First-principles data

[PET-OMAD-S (machine-learned potential)] cubic Hf3In (space group Pm-3n): bulk modulus B = 105 GPa
[BLYP] cubic TaIrSi (space group F-43m): bulk modulus B = 199 GPa
[PBEsol] tetragonal Na2GaAlO4 (space group I-4): bulk modulus B = 76 GPa
[r2SCAN+rVV10] tetragonal TlInCd2F4Cl2 (space group I4mm): bulk modulus B = 48 GPa
[MACE-MPA-0 (machine-learned potential)] Ba2AlTaO6 (space group P4/mmm): bulk modulus B = 148 GPa
[r²SCAN] monoclinic Ba3Pd3Zn3CdSi2 (space group Cm): bulk modulus B = 52 GPa
[PET-OMat-S (machine-learned potential)] tetragonal Mn2AlSi (space group P4/mmm): bulk modulus B = 166 GPa
[PBEsol] cubic BaCaZnIn (space group F-43m): bulk modulus B = 31 GPa
[PBEsol] trigonal Mg2HgCd3S3Te3 (space group P31m): bulk modulus B = 47 GPa
[PBEsol] tetragonal Hf3Ru2Pt (space group P4/mmm): bulk modulus B = 204 GPa
[PET-OMat-S (machine-learned potential)] monoclinic Y6InGa2P3 (space group C2/m): bulk modulus B = 62 GPa
[PBEsol] rhombohedral Mo3W3Pt2 (space group R32): bulk modulus B = 305 GPa
[PBEsol] orthorhombic Mo2RhNi (space group Pmmm): bulk modulus B = 279 GPa
[PBEsol] tetragonal Ca2Rh (space group I4/mcm): bulk modulus B = 48 GPa
[PET-OMat-S (machine-learned potential)] C2GeSi7 (space group Imm2): bulk modulus B = 110 GPa
[HSE06] Fr3CsBr4Cl4 (space group Amm2): bulk modulus B = 7 GPa